## tetragonal neodymium silver selenide Nd5AgSe8 (I-4), (110)-oriented surface, different surface termination
r2SCAN+rVV10 results
surface energy: 0.72 J m⁻²

## orthorhombic silver cadmium aluminum oxide AgCd2AlO4 (Pmn21)
DD-RSH-CAM with spin-orbit coupling results
theoretical excess of the smallest direct bandgap over the fundamental bandgap at the DD-RSH-CAM level: 0.29 eV

## monoclinic iron vanadium selenide Fe2VSe3 (P21/m)
r2SCAN meta-GGA results
site magnetic moment (max.): 3.08 μ_B
magnetization: 0.00 T

## orthorhombic strontium palladium phosphide Sr3Pd2P3 (Cmcm), (041)-oriented surface
r2SCAN meta-GGA results
surface energy: 0.84 J m⁻²